Computed values

OsOI2 (space group #71) / r2SCAN+D3(BJ) / atomic volume: 25 Å3/atom
Na2PtSe2 (space group Cmc21) / WC (remark: doubtful: it includes the strain energy of another functional's geometry) / formation energy per atom: -0.8 eV per atom
Mg2Pd3Sb (space group #164) / PET-OMAD-S (machine-learned potential) / bulk modulus B: 111 GPa
PtIn2 (space group #225), +4.5% shear strain between [110] and [001] / HSEsol (remark: without LO-TO splitting) / highest optical phonon frequency at Γ: 151 cm⁻¹
TaTe2 (space group #160) / r2SCAN+rVV10 / lowest q = 0 optical phonon frequency ν_opt (minus sign if imaginary): 103.0 cm⁻¹
NaMgAsO4 (space group #82) / r2SCAN+D3(BJ)-ATM / formation energy per atom: -2.1 eV per atom
InAsS (space group P21/m), +2.4% uniaxial strain along [100] / HSE06 hybrid DFT / calculated Eg: 0.0 eV
Re2CoSn3 (space group #65) / HSE06 hybrid DFT / calculated Eg: 0.0 eV
Mg4Te3Se (space group #186) / MS2 / atomic volume: 32 Å3/atom
MgZn2S3 (space group P3m1), at 0.5 GPa / DFT (PBEsol) / calculated Eg: 2.3 eV
BaY4Ca (space group #123) / SevenNet-0 (machine-learned potential) / C44: 6.20 GPa / Poisson's ratio (Hill): 0.378 / polycrystalline longitudinal elastic wave velocity vl: 2.997 km s⁻¹ / transverse elastic wave velocity in the polycrystal: 1.327 km s⁻¹ / Debye temperature ΘD from the average sound velocity: 132.7 K
CsTlHgS2 (space group #13) / HSE06 hybrid DFT / formation energy per atom: -0.6 eV per atom
Sc3Ir2In (space group #123) / PET-OMAD-S (machine-learned potential) (remark: without LO-TO splitting) / highest optical phonon frequency at Γ: 296 cm⁻¹
Y3Pd2Ga (space group #123) / r2SCAN+SOC / formation energy per atom: -0.8 eV per atom
Hf2Ge (space group #140) / r2SCAN meta-GGA / lowest q = 0 optical phonon frequency ν_opt (minus sign if imaginary): 93.21 cm⁻¹
RbYSSe (space group R3m) / DFT (PBEsol) / atomic volume: 28 Å3/atom